Relaxed structures from a DFT study of the step MoF6 → MoF5* + F* on bare Al(111)

They can include metastable forms, forms that only their symmetry keeps from distorting, and reference structures, such as a clean host or a free molecule. Many lattices were held, and may come from another functional. Learned potentials proposed many of the starting structures, and made any amorphous part.

A slab (64 Al, 6 F and 1 Mo atoms, net moment 2.6 μB), relaxed in r2SCAN+rVV10 with the first 32 atoms held:
71
Lattice="11.281 0 0 -5.6405 9.7696 0 0 0 21" pbc="T T F"
Al 0 1.628 4.75
Al 2.82 1.628 4.75
Al 5.64 1.628 4.75
Al 8.461 1.628 4.75
Al -1.41 4.071 4.75
Al 1.41 4.071 4.75
Al 4.23 4.071 4.75
Al 7.051 4.071 4.75
Al -2.82 6.513 4.75
Al 0 6.513 4.75
Al 2.82 6.513 4.75
Al 5.64 6.513 4.75
Al -4.23 8.956 4.75
Al -1.41 8.956 4.75
Al 1.41 8.956 4.75
Al 4.23 8.956 4.75
Al 1.41 0.814 7.053
Al 4.23 0.814 7.053
Al 7.051 0.814 7.053
Al 9.871 0.814 7.053
Al 0 3.257 7.053
Al 2.82 3.257 7.053
Al 5.64 3.257 7.053
Al 8.461 3.257 7.053
Al -1.41 5.699 7.053
Al 1.41 5.699 7.053
Al 4.23 5.699 7.053
Al 7.051 5.699 7.053
Al -2.82 8.141 7.053
Al 0 8.141 7.053
Al 2.82 8.141 7.053
Al 5.64 8.141 7.053
Al 4.291 2.472 9.321
Al -0.01 4.877 9.349
Al 5.598 4.888 9.34
Al 8.423 4.893 9.294
Al 7.04 7.31 9.302
Al -2.782 9.714 9.295
Al 0.005 0.024 9.383
Al 5.624 0.004 9.419
Al 8.483 0.006 9.385
Al -1.385 2.439 9.359
Al 1.368 2.434 9.359
Al 7.057 2.418 9.366
Al 2.829 4.852 9.38
Al -1.394 7.347 9.367
Al 1.413 7.319 9.377
Al 4.214 7.357 9.379
Al 2.916 1.563 11.386
Al -1.588 4.145 11.536
Al -4.184 8.876 11.543
Al 6.928 4.097 11.593
Al -2.871 6.516 11.606
Al 8.588 1.657 11.662
Al 1.335 4.034 11.662
Al -0.009 6.482 11.669
Al 2.809 6.5 11.711
Al 5.567 6.524 11.658
Al 1.482 8.921 11.671
Al 4.393 9.122 11.837
Al 5.783 1.601 11.852
Al -1.383 8.87 12.04
Al 4.156 4.041 12.067
Al 0.696 1.254 12.954
F 0.589 3.068 13.108
F 5.794 1.606 13.68
F 3.875 3.597 13.801
F -1.613 9.136 13.824
Mo 3.748 1.453 13.929
F 1.65 1.146 14.428
F 3.962 1.557 15.815

A slab (64 Al, 6 F and 1 Mo atoms, net moment 2.6 μB), relaxed in rev-vdW-DF2 with the first 32 atoms held:
71
Lattice="11.281 0 0 -5.6405 9.7696 0 0 0 21" pbc="T T F"
Al 0 1.628 4.75
Al 2.82 1.628 4.75
Al 5.64 1.628 4.75
Al 8.461 1.628 4.75
Al -1.41 4.071 4.75
Al 1.41 4.071 4.75
Al 4.23 4.071 4.75
Al 7.051 4.071 4.75
Al -2.82 6.513 4.75
Al 0 6.513 4.75
Al 2.82 6.513 4.75
Al 5.64 6.513 4.75
Al -4.23 8.956 4.75
Al -1.41 8.956 4.75
Al 1.41 8.956 4.75
Al 4.23 8.956 4.75
Al 1.41 0.814 7.053
Al 4.23 0.814 7.053
Al 7.051 0.814 7.053
Al 9.871 0.814 7.053
Al 0 3.257 7.053
Al 2.82 3.257 7.053
Al 5.64 3.257 7.053
Al 8.461 3.257 7.053
Al -1.41 5.699 7.053
Al 1.41 5.699 7.053
Al 4.23 5.699 7.053
Al 7.051 5.699 7.053
Al -2.82 8.141 7.053
Al 0 8.141 7.053
Al 2.82 8.141 7.053
Al 5.64 8.141 7.053
Al 8.44 4.877 9.345
Al -2.781 9.72 9.339
Al -1.38 2.42 9.382
Al 7.053 2.401 9.42
Al 4.281 2.464 9.356
Al 2.829 4.847 9.416
Al 0.014 4.865 9.385
Al 5.609 4.878 9.403
Al -1.379 7.337 9.41
Al 1.429 7.309 9.434
Al 7.056 7.3 9.361
Al 2.848 9.753 9.418
Al 11.274 0.007 9.494
Al 1.371 2.412 9.475
Al 4.224 7.337 9.458
Al -0.006 9.763 9.482
Al 3 1.537 11.521
Al -1.527 4.103 11.629
Al -4.086 8.869 11.638
Al 8.678 1.607 11.744
Al 6.95 4.08 11.693
Al -2.805 6.5 11.72
Al 1.382 3.991 11.794
Al 2.865 6.431 11.838
Al 0.042 6.46 11.77
Al 5.608 6.518 11.8
Al 1.575 8.878 11.78
Al 5.895 1.543 12.058
Al 4.513 9.124 12.084
Al 4.206 3.95 12.303
Al -1.285 8.864 12.278
Al 0.788 1.227 13.149
F 0.656 3.055 13.324
F 6.006 1.581 13.909
Mo 3.928 1.392 14.006
F 3.955 3.544 14.057
F -1.482 9.055 14.083
F 1.843 1.078 14.567
F 4.11 1.465 15.9

A slab (64 Al, 6 F and 1 Mo atoms, net moment 2.6 μB), relaxed in PBEsol with the first 32 atoms held:
71
Lattice="11.281 0 0 -5.6405 9.7696 0 0 0 21" pbc="T T F"
Al 0 1.628 4.75
Al 2.82 1.628 4.75
Al 5.64 1.628 4.75
Al 8.461 1.628 4.75
Al -1.41 4.071 4.75
Al 1.41 4.071 4.75
Al 4.23 4.071 4.75
Al 7.051 4.071 4.75
Al -2.82 6.513 4.75
Al 0 6.513 4.75
Al 2.82 6.513 4.75
Al 5.64 6.513 4.75
Al -4.23 8.956 4.75
Al -1.41 8.956 4.75
Al 1.41 8.956 4.75
Al 4.23 8.956 4.75
Al 1.41 0.814 7.053
Al 4.23 0.814 7.053
Al 7.051 0.814 7.053
Al 9.871 0.814 7.053
Al 0 3.257 7.053
Al 2.82 3.257 7.053
Al 5.64 3.257 7.053
Al 8.461 3.257 7.053
Al -1.41 5.699 7.053
Al 1.41 5.699 7.053
Al 4.23 5.699 7.053
Al 7.051 5.699 7.053
Al -2.82 8.141 7.053
Al 0 8.141 7.053
Al 2.82 8.141 7.053
Al 5.64 8.141 7.053
Al 4.291 2.466 9.324
Al 8.44 4.877 9.328
Al 7.047 7.295 9.338
Al -2.786 9.709 9.314
Al 0 0.017 9.426
Al -1.379 2.425 9.376
Al 1.363 2.429 9.414
Al 7.064 2.402 9.405
Al 2.83 4.844 9.404
Al 0.009 4.873 9.367
Al 5.608 4.874 9.381
Al -1.384 7.338 9.393
Al 1.422 7.317 9.401
Al 4.219 7.339 9.416
Al 2.843 9.762 9.402
Al 5.629 0.001 9.465
Al 2.946 1.561 11.419
Al -1.526 4.122 11.59
Al -4.153 8.863 11.596
Al 8.665 1.622 11.722
Al 1.357 4.036 11.724
Al 6.972 4.073 11.651
Al -2.822 6.514 11.67
Al 0.017 6.503 11.717
Al 5.599 6.487 11.722
Al 1.53 8.902 11.729
Al 2.845 6.457 11.767
Al 4.419 9.068 11.883
Al 5.855 1.567 11.986
Al 4.191 3.943 12.171
Al -1.349 8.923 12.156
Al 0.719 1.321 12.938
F 0.626 3.136 13.244
F 5.913 1.597 13.834
Mo 3.85 1.43 13.859
F 3.909 3.562 13.924
F -1.563 9.113 13.956
F 1.761 1.117 14.363
F 3.966 1.493 15.742
